With r2SCAN meta-GGA, we obtain for the (10-10) facet of AlSc₂ (P6₃/mmc) (ScAl termination above 2 Sc) a surface relaxation Δz of the outer Sc atoms (relative to the slab center, outward positive) of 0.04 Å and a surface relaxation Δz of the outer Al atoms (relative to the slab center, outward positive) of -0.11 Å.

With r2SCAN+rVV10, we obtain for the (10-1) facet of Ba₂GeTe₂Se₂ (P2₁/m) (Ba termination above Te) a surface relaxation Δz of the outer Ba atoms (relative to the slab center, outward positive) of -0.28 Å.

With r2SCAN meta-GGA, we obtain for the (221) facet of VMg₂BiO₆ (Cmcm) (a half layer of O termination above a half layer of O and O) a surface relaxation Δz of the outer O atoms (relative to the slab center, outward positive) of -0.60 Å.

Calculations on the (110) surface of Mg2CrRh5B2 (P4/mbm) (ending in half a plane of Cr over MgRh2) with r2SCAN meta-GGA yield a surface relaxation Δz of the outer Cr atoms (relative to the slab center, outward positive) of 0.09 Å.

With r2SCAN+rVV10, we obtain for the (0001) facet of InBiS₂ (R-3m) (a half layer of Bi termination above S) a surface relaxation Δz of the outer Bi atoms (relative to the slab center, outward positive) of -0.86 Å.

With r2SCAN meta-GGA, we obtain for the (010) surface of LaMg2Ni2 (C2/m) (ending in LaMg2Ni2 over LaMg2Ni2) a surface relaxation Δz of the outer Ni atoms (relative to the slab center, outward positive) of -0.18 Å, a surface relaxation Δz of the outer Mg atoms (relative to the slab center, outward positive) of 0.02 Å and a surface relaxation Δz of the outer La atoms (relative to the slab center, outward positive) of -0.12 Å.

Calculations on the (110) facet of NaKGeO₃ (Pna2₁) (Na termination above KO) with r2SCAN meta-GGA yield a surface relaxation Δz of the outer Na atoms (relative to the slab center, outward positive) of -0.14 Å.

With r2SCAN meta-GGA, we obtain for the (31-1) surface of Bi4FeS7 (C2/m) (ending in S over Bi) a surface relaxation Δz of the outer S atoms (relative to the slab center, outward positive) of -0.11 Å.